First-principles data

Formula	Symmetry	Case	Theory	Result
Mn3FePt2Ni6	Pmm2, #25	neutral Mn on the Pt site (Mn(Pt)) (next to 1 Fe, 3 Mn and 8 Ni), 24-atom simulation cell	r2SCAN meta-GGA	density of states within about 0.4 eV of the Fermi energy 0.494 states/eV per atom; degree of spin polarisation around E_F -27.05 %; M_tot per cell 41.81 Bohr magnetons; maximum local spin moment 3.842 Bohr magnetons
YRuSi	P4/nmm	neutral Si vacancy, 24-atom cell	r2SCAN meta-GGA	density of states within about 0.4 eV of the Fermi energy 0.698 states/eV per atom
NbW3Se6Te2	Pm	-	r²SCAN+rVV10	density of states within about 0.4 eV of the Fermi energy 0.272 states/eV per atom
MgMn6P4	P-6m2, #187	neutral Mg on the P site (Mg(P)) (6-fold site), 33-atom simulation cell	r2SCAN meta-GGA	density of states within about 0.4 eV of the Fermi energy 0.479 states/eV per atom; degree of spin polarisation around E_F -8.21 %; M_tot per cell 43.83 Bohr magnetons; maximum local spin moment 3.003 Bohr magnetons